Simulation summary

DFT-r2SCAN predicts that Ag2Bi2SeSF4 [#38] (remark: doubtful: the cell and its end members may not have kept one structure) has a formation energy referenced to the Cmcm phases of AgBiSF2 and AgBiSeF2 of 0.963 meV/atom.